Calculated properties

PuPdPH [P-6m2] was studied in r2SCAN, where its formation energy equals -0.91 eV per atom.
Rb₃Ce₃HfS₈ [No. 166] was studied in r2SCAN+rVV10, where its mean Bader charge (Rb) equals 0.81 e, its mean Bader charge (Ce) equals 1.88 e, its mean Bader charge (Hf) equals 2.28 e and its mean Bader charge (S) equals -1.30 e.
Y₂Ag₇Al₃ [No. 10] was studied in r2SCAN, where its states at the Fermi level equals 0.38 per eV per atom.
ScAgGe₂ [No. 123] was studied in r2SCAN, where its electrons per atom (filled shells, Ge 4p) equals 2.9 and its band centre from the Fermi level (filled shells, Ge 4p) equals -3.36 eV.